Computed values

Al₂O₃/Si(001) stack, Si dangling bond (backed by three Si) (charge +1; 1.0 Å into the Si from the interface; nearest its centre are Si at 0.0 Å, Si at 2.3 Å and Si at 2.3 Å) in a stack / PBEsol on HSE06 geometries (remark: atoms' shifts narrowly missed their lab check; one small model of the interface) / initial-state Si 2p binding-energy shift caused by the defect (one atom 4.4 Å from the defect's centre) 0.27 eV / initial-state O 1s binding-energy shift caused by the defect (one atom 4.4 Å from the defect's centre) 0.21 eV